{"compound": "PH3 adsorbed on α-cristobalite SiO2(101) with 4.9 OCH3 per nm²", "system": "molecular adsorbate, areal density 0.61 nm⁻²", "method": "r2SCAN+rVV10", "shortest nonbonded P···H distance between adsorbate P and surface H [Å]": 2.88, "largest P-H bond length change, adsorbed minus free molecule [Å]": 0.003}